At the GAM level, Ga2 In1 N5 Sc2 (space group P-1) (56% unlike-species pairs, P-1 ordering) (remark: doubtful) shows an electron band mass of 0.21 m_e. According to HSE06, Cd1 Mg1 S4 Zn2 (space group R3m) has an electron band mass of 0.21 m_e.